DFT results

crystal	space group	theory	remark	E_mix (ref. Ca3WO6 and Pb3WO6, both C2/m) [meV/atom]
Ca2PbWO6	C2/m	MACE-MPA-0 (machine-learned potential)	doubtful: the cell and its end members may not have kept one structure	53.20